First-principles data

When monoclinic GeMoTe₆ [C2/m] is calculated with DFT-HSE06, the calculated band gap is 0.00 eV.
When K4LiPu3O8 [R-3m] is calculated with DFT-r2SCAN, the magnitude of the Pu spin magnetic moment with spin-orbit coupling is 3.69 μ_B and the net μ_spin (SOC) is 12.54 μB per formula unit.
When LaScNi4 [F-43m] is calculated with DFT-r2SCAN, the ωp is 2.63 eV, the root-mean-square Fermi velocity is 3.31 ×10⁵ m/s and the λ × ρ0 is 25.3 ×10⁻¹⁶ Ω m².
When rhombohedral Y₃Ir₇B₂ [R3̄m] is calculated with DFT-r2SCAN, the real part of the dielectric function at 633 nm is -4.1 and the imaginary relative permittivity (2nk) at 633 nm is 30.